First-principles data

When Ni2Pd2CuAg (P-1) is calculated with EAM (force field), the volume is 14 Å³ per atom.
When a neutral C vacancy in Ti3AuC (Pm-3m) (40-atom cell, from the pure elements) is calculated with r²SCAN+SOC (remark: doubtful), the formation energy E_f is 2.9 eV.